First-principles data

| Formula | Case | Functional | Remark | Threshold recoil energy [eV] | Recoil threshold energy normalised by the frozen-atom removal energy |
|---|---|---|---|---|---|
| clean Si(100)-p(2×2) buckled-dimer surface after addition of 6.8 HBr per nm² | recoil ejection of H from the surface, momentum imparted along the outward normal to H lying 1.61 Å below the uppermost atom and held to the surface by 1 H-Si bond, 1.18 nm² surface cell at 0 K | r2SCAN molecular dynamics | this method missed its lab check on differences between elements' cohesive energies | 3.95 | 1.09 |
| Ge(100)-(2×1) surface with all dimers doubly occupied by H (one per dimer atom) | recoil ejection of H from the surface, T = 0 K, cell area A = 1.28 nm², outward recoil ⊥ surface, outermost H bound to 1 surface Ge | r2SCAN molecular dynamics | this method missed its lab check on differences between elements' cohesive energies | 3.22 | 1.02 |